Computed values

With r2SCAN, we obtain for orthorhombic Al9Ir3Sr2 [#63] a formation energy per atom of -0.74 eV atom⁻¹.

Calculations on tetragonal SiTe4Y5 [#87] with r2SCAN+rVV10 (remark: metallic, and in good metals electrons carry most of the heat) yield a B/G ratio of 1.81, a longitudinal speed of sound of 4.44 km/s, a shear-wave speed cs of 2.50 km/s, a vm of 2.79 km/s, a θ_Debye of 272 K and a κph,min of 0.57 W/m-K.